Task: estimate the r2SCAN meta-GGA result for cleavage on the (311) plane of CeO2 (Fm-3m) (fluorite-type structure, cut between atomic planes 0.82 Å apart, with O outermost on both sides) (remark: not checked against measurements; the clean faces are a reconstruction, which may need heat to form).
Answer: relaxed work of separation (both faces together, in the 1×1 cell) 2.74 J/m²

Task: estimate the r2SCAN meta-GGA result for brittle cleavage parallel to the (101) crystallographic plane of TiAl3 (I4/mmm) (D022 structure, cut between atomic planes 0.87 Å apart, with Al outermost on both sides) (remark: not checked against measurements; r2SCAN probably overstates the clean faces' magnetism).
Answer: relaxed work of separation (both faces together, in the 1×1 cell) 3.99 J/m², rigid work of separation (both faces together, unrelaxed) 4.18 J/m², peak traction (in rigid separation) 25.2 GPa, opening at the peak traction 0.71 Å and rigid work of separation per broken bond 0.47 eV

Q: What does RPBE on rescaled r2SCAN geometries give for brittle cleavage parallel to the (110) crystallographic plane of TiSi2 (Cmcm) (C49 structure, axes a < c < b, cut between atomic planes 0.70 Å apart, with Ti outermost on both sides) (remark: not checked against measurements)?
A: The relaxed work of separation (both faces together, in the 1×1 cell) is 3.33 J/m², the rigid work of separation (both faces together, unrelaxed) is 3.78 J/m² and the peak traction (in rigid separation, estimated at r2SCAN's peak opening) is 25.9 GPa.

Q: What does PBEsol on rescaled r2SCAN geometries give for cleavage on the (100) plane of HfC (Fm-3m) (cut between atomic planes 2.32 Å apart, with Hf and C outermost on both sides) (remark: not checked against measurements)?
A: The relaxed work of separation (both faces together, in the 1×1 cell) is 3.89 J/m², the rigid work of separation (both faces together, unrelaxed) is 4.10 J/m² and the peak traction (in rigid separation, estimated at r2SCAN's peak opening) is 32.0 GPa.

Q: What does r2SCAN+rVV10 on r2SCAN geometries give for brittle cleavage parallel to the (111) crystallographic plane of TiC (Fm-3m) (cut between atomic planes 1.25 Å apart, with C outermost on one side and Ti on the other) (remark: not checked against measurements; r2SCAN probably overstates the clean faces' magnetism; the clean faces are a reconstruction, which may need heat to form)?
A: The relaxed work of separation (both faces together, in the 1×1 cell) is 10.84 J/m².

Task: estimate the PBEsol on rescaled r2SCAN geometries result for cleavage on the (211) plane of Rh (Fm-3m) (cut between atomic planes 0.78 Å apart) (remark: not checked against measurements; may be of another magnetic state).
Answer: relaxed work of separation (both faces together, in the 1×1 cell) 5.66 J/m², rigid work of separation (both faces together, unrelaxed) 5.83 J/m² and peak traction (in rigid separation, estimated at r2SCAN's peak opening) 36.4 GPa

Q: What does RPBE on rescaled r2SCAN geometries give for brittle cleavage parallel to the (01-12) crystallographic plane of Ni2Al3 (P-3m1) (D513 structure, cut between atomic planes 1.83 Å apart, with Ni and Al outermost on both sides) (remark: not checked against measurements; the indices depend on the axes' setting, which may be turned 180° about c from the usual one)?
A: The relaxed work of separation (both faces together, in the 1×1 cell) is 3.34 J/m², the rigid work of separation (both faces together, unrelaxed) is 3.43 J/m² and the peak traction (in rigid separation, estimated at r2SCAN's peak opening) is 23.8 GPa.

Q: What does RPBE on rescaled r2SCAN geometries give for brittle cleavage parallel to the (311) crystallographic plane of Ru (Fm-3m) (cut between atomic planes 1.14 Å apart) (remark: not checked against measurements; may be of another magnetic state)?
A: The relaxed work of separation (both faces together, in the 1×1 cell) is 5.44 J/m², the rigid work of separation (both faces together, unrelaxed) is 5.77 J/m² and the peak traction (in rigid separation, estimated at r2SCAN's peak opening) is 35.1 GPa.

Q: What does PBEsol on rescaled r2SCAN geometries give for brittle cleavage parallel to the (110) crystallographic plane of CdSe (F-43m) (cut between atomic planes 2.17 Å apart, with Cd and Se outermost on both sides) (remark: not checked against measurements)?
A: The relaxed work of separation (both faces together, in the 1×1 cell) is 0.685 J/m², the rigid work of separation (both faces together, unrelaxed) is 1.222 J/m² and the peak traction (in rigid separation, estimated at r2SCAN's peak opening) is 8.60 GPa.

Q: What does r2SCAN meta-GGA give for brittle cleavage parallel to the (111) crystallographic plane of SrO (Fm-3m) (with a stepped cut in a cell of 7.30 × 7.30 Å at 60°) (remark: not checked against measurements; may depend on the slab's thickness)?
A: The relaxed work of separation (both faces together, for the lowest structure found in r2SCAN) is 2.65 J/m².